Computed values

Within PBEsol, a lone ruthenium adatom on a pseudomorphic Ni monolayer film on Cu(111) (remark: the added element's arrangement is assumed) is found to have a shortest adatom–Ni bond length at the global-minimum site of 2.27 Å, a vertical adatom height in the most favourable adsorption site, referenced to the clean surface's outermost atom of 1.62 Å, a q_Bader at the most stable adsorption site of 0.07 e, an absolute value of the Hirshfeld-projected spin moment on the adatom, most stable site of 2.24 μB and an E_hcp − E_fcc of -0.082 eV.
Within RPBE, a single Ru adatom on one layer of pseudomorphic Ni on Co(0001) (remark: the added element's arrangement is assumed) is found to have a nearest-neighbor Ni distance at the saddle point of the minimum-barrier hop of 2.33 Å, a perpendicular height at the transition state for the most favourable hop, referenced to the clean surface's highest atom of 1.84 Å, a Bader partial charge at the lowest-barrier hop's transition state of 0.02 e and a magnitude of the Hirshfeld atomic spin population N↑ − N↓ of the adatom at the easiest hop's saddle point of 2.38 μB.
a lone N ad-atom on Ni(111) was studied in RPBE, where its shortest adatom–Ni bond length at the global-minimum site equals 1.76 Å, its vertical adatom height in the most favourable adsorption site, referenced to the clean surface's outermost atom equals 1.08 Å, its q_Bader at the most stable adsorption site equals -0.82 e, its absolute value of the Hirshfeld-projected spin moment on the adatom, most stable site equals 0.02 μB and its E_hcp − E_fcc equals 0.036 eV.
Within PBEsol, a single Cu adatom on Ta(110) with Ni in a quarter of its top layer (remark: the added element's arrangement is assumed) is found to have a shortest adatom–Ni bond length at the global-minimum site of 2.36 Å, a vertical adatom height in the most favourable adsorption site, referenced to the clean surface's outermost atom of 1.54 Å, a q_Bader at the most stable adsorption site of -0.37 e and an absolute value of the Hirshfeld-projected spin moment on the adatom, most stable site of 0.00 μB.